formula, symmetry, case, method, lattice parameter a [Å], average distance from the dopant site to its 4 nearest neighbors [Å], volumetric strain based on volume per atom [%]
cubic Cr₂₃C₆, Fm3̄m, "lead at the chromium position (4-fold site), 1 in 23", r2SCAN, 10.59, 2.708, 3.156